DFT results

- clean TiN(100) surface, reaction RuCp2 → C10H9Ru* + H* (by C-H scission, with the H going to the surface's N; RuCp2 = bis(cyclopentadienyl)ruthenium) at a full inhibitor layer of trimethoxy(propyl)silane (bound by Si(nPr)(OMe)3 → SiC5H13O2* + CH3O*; 1.7 per nm²), less one molecule per cell,, 1.78 nm² cell: r2SCAN+rVV10 (remark: not checked against measurements) apparent barrier (transition state vs. separated reactants) 0.13 eV, reaction barrier from the adsorbed state 1.07 eV, ΔE_TS, inhibited minus uninhibited surface, each at its best site -0.11 eV, reaction energy with the products still adsorbed, referenced to the separated reactants -0.12 eV
- amorphous Si3N4, reaction Si-N + NH3 → Si-NH2 + H-N of one molecule with one Si-N bond, at one 1.65 Å bond picked for a low transition state and for a low product, with the attacked Si bonded to 4 N, and the leaving N to 3 Si at angles of 118° and 132° to the bond: r2SCAN+rVV10 (remark: barely checked against measurements; a learned potential made the glass; probably about 0.2 eV too low, to judge by coupled cluster on molecules; the attacked bond doesn't fully break) E(TS) − E(free molecule) − E(empty glass) 0.58 eV, E_TS − E(lowest state of the molecule beside the bond) 1.33 eV
- a-TiO₂ slab with 4.1 surface OH per nm², reaction [C2H3O2]* + Hf(NMe2)4 → NMe2* + [C2H3O2]Hf(NMe2)3* (Hf(NMe2)4 = tetrakis(dimethylamido)hafnium) at a full inhibitor layer of acetic acid (bound by AcOH + OH* → C2H3O2* + H2O; 4.1 per nm²), 1.46 nm² cell: rev-vdW-DF2//r2SCAN+rVV10 (remark: not checked against measurements; a higher saddle may lie on the way; an unconfirmed saddle; one patch of a glass that a learned potential made) apparent barrier (transition state vs. separated reactants) -0.06 eV, reaction barrier from the adsorbed state 0.72 eV
- amorphous SiO2 with 4.1 OH per nm², reaction O-H* + AlMe3 → O-AlMe2* + CH4 (AlMe3 = trimethylaluminium) at a full inhibitor layer of bis(dimethylamino)dimethylsilane (bound by SiMe2(NMe2)2 + H* → SiC4H12N* + C2H7N; 2.1 per nm²), less one molecule per cell,, 1.45 nm² cell: HSE06-D3(BJ)//r2SCAN+rVV10 (remark: not checked against measurements; one patch of a glass that a learned potential made; the reference layer relaxed to a lower form; the slab has a lower form) apparent barrier (transition state vs. separated reactants) -0.42 eV, reaction barrier from the adsorbed state 0.74 eV, ΔE_TS, inhibited minus uninhibited surface, each at its best site 0.46 eV, reaction energy with the products still adsorbed, referenced to the separated reactants -2.09 eV, ΔE, separated reactants → separated products -1.91 eV